First-principles data

CoB [Pnma], +1.5% shear strain between [100] and [010] / r2SCAN meta-GGA / mean nearest-neighbor separation 1.950 Å / distance from cobalt to the closest atom in its first coordination shell 2.065 Å / longest Co–neighbour distance in the first coordination sphere 2.145 Å
delafossite CuInO2, +4.5% shear strain between [1-100] and [11-20] / HSE06 hybrid DFT / mean nearest-neighbor separation 1.918 Å / distance from copper to the closest atom in its first coordination shell 1.838 Å / longest Cu–neighbour distance in the first coordination sphere 1.838 Å
ZrTa5B6 [C2/m], +2% biaxial strain in the (001) plane, other dimensions held / r2SCAN meta-GGA / mean nearest-neighbor separation 2.310 Å / distance from tantalum to the closest atom in its first coordination shell 2.276 Å / longest Ta–neighbour distance in the first coordination sphere 2.365 Å
NiAgPd2In2 [P3m1], on the lattice of NiAgCu2In2 / r2SCAN meta-GGA / mean nearest-neighbor separation 2.648 Å / mean bond length between the Pd site and its 14 nearest neighbours 2.894 Å
CaYLi2Pb2 [P-3m1], on the lattice of CaYLi2Sn2 / r2SCAN meta-GGA / mean nearest-neighbor separation 2.941 Å / mean bond length between the Pb site and its 3 nearest neighbours 2.753 Å
SbTeSe4 [C2/c], +1.5% biaxial strain in the (001) plane, other dimensions held / r²SCAN+D3(BJ) / mean nearest-neighbor separation 2.801 Å / distance from tellurium to the closest atom in its first coordination shell 2.802 Å / longest Te–neighbour distance in the first coordination sphere 2.836 Å
beta-cristobalite SiO2 [I-42d], +4.5% shear strain between [100] and [001] / HSE06 hybrid DFT / mean nearest-neighbor separation 1.609 Å / distance from silicon to the closest atom in its first coordination shell 1.609 Å / longest Si–neighbour distance in the first coordination sphere 1.611 Å
VB4 [Immm], on the lattice of NbB4 / r2SCAN meta-GGA / mean nearest-neighbor separation 1.972 Å / mean bond length between the V site and its 12 nearest neighbours 2.320 Å